* Mg2TiHfO6 (space group R3): PBEsol elastic constant C33 240.5 GPa, elastic constant C44 75.39 GPa, Poisson's ratio (Hill average) 0.283, longitudinal speed of sound in a polycrystal 6.911 km/s, transverse speed of sound in a polycrystal 3.801 km/s, elastic Debye temperature 571.5 K
* ZrTiN2 (space group P4/mmm): LDA (remark: doubtful) elastic constant C33 635.1 GPa
* Sr4P2O (space group I4/mmm), on the lattice of Sr4As2O: PBE elastic constant C33 77.55 GPa, elastic constant C44 26.17 GPa, Poisson's ratio (Hill average) 0.207, longitudinal speed of sound in a polycrystal 4.734 km/s, transverse speed of sound in a polycrystal 2.878 km/s, elastic Debye temperature 311.7 K
* SnSi2 (space group I-4m2): PBE elastic constant C33 107.8 GPa, elastic constant C44 52.64 GPa, Poisson's ratio (Hill average) 0.221, Vickers hardness (empirical estimate) 6.601 GPa, longitudinal speed of sound in a polycrystal 5.650 km/s, transverse speed of sound in a polycrystal 3.381 km/s
* Hf3AlC2 MAX phase (space group P63/mmc): r2SCAN elastic constant C33 301.0 GPa, elastic constant C44 125.4 GPa, Poisson's ratio (Hill average) 0.185, longitudinal speed of sound in a polycrystal 5.639 km/s, transverse speed of sound in a polycrystal 3.506 km/s, elastic Debye temperature 464.1 K
* wurtzite GaAs (space group P63mc): PBEsol elastic constant C33 152.9 GPa, elastic constant C44 34.54 GPa
* CaSnPbCl6 (space group P312): PBEsol elastic constant C33 32.91 GPa, elastic constant C44 15.95 GPa, Poisson's ratio (Hill average) 0.360, longitudinal speed of sound in a polycrystal 3.478 km/s, transverse speed of sound in a polycrystal 1.626 km/s, elastic Debye temperature 176.9 K
* CdZn3Se4 (space group P3m1): PBE+D3 elastic constant C33 112.6 GPa, elastic constant C44 17.04 GPa, Poisson's ratio (Hill average) 0.355, longitudinal speed of sound in a polycrystal 4.124 km/s, transverse speed of sound in a polycrystal 1.956 km/s, elastic Debye temperature 225.2 K